{"compound": "clean (0001) surface of ruthenium", "system": "surface Ru atom (bonded to 9 Ru, and to Al of the adsorbate; level with the adsorbate-free surface's top heavy atom; one of 3 alike) beside reacted AlMe3 (split into CH3Al (on Ru) and 2 × CH3 (on Ru)), 0.99 nm⁻² coverage", "method": "PBEsol ΔSCF on r²SCAN+rVV10 geometries", "remark": "its lab check passed, but had no case like this; other products may be lower", "Ru 3d5/2 binding energy (referenced to the Fermi level, calibrated to one measured line) [eV]": 279.61, "Ru 3d5/2 chemical shift referenced to the substrate's own Ru 3d5/2 line [eV]": -0.39}